DFT results

formula	system	theory	remark	result
InGaZnO4 with an amorphous structure	O atom (bonded to 2 In and 1 Ga; 3.30 Å from the defect) at an O vacancy with one H 4.1 Å away (charge -1; as H on metal; the missing O was bonded to 2 Ga and 1 Zn; the metals nearest to the vacant site are In at 2.0 Å, In at 2.1 Å, In at 2.4 Å, Ga at 2.8 Å and Ga at 3.5 Å)	DFT-r2SCAN	not checked against measurements; a learned potential made the glass; it may ionize in a larger cell; metals trap two of the electrons, and in HSE06 such forms are almost never as stable as charge +1; without the cell's charged background, about 0.2 eV higher per unit of positive charge; with the core hole its sign may differ	initial-state contribution to the O 1s binding energy shift from the average over O atoms in the defect-free film -0.49 eV; defect-induced initial-state shift in the O 1s binding energy of the same atom 0.00 eV
the product complex of the gas-phase ligand exchange MoH(O)2Cl + SiH4 → MoH2(O)2 + SiH3Cl	singlet	r²SCAN-D4//ωB97X-D3(BJ)	not checked against measurements	ΔH(298 K) relative to separated reactants 37.8 kJ mol⁻¹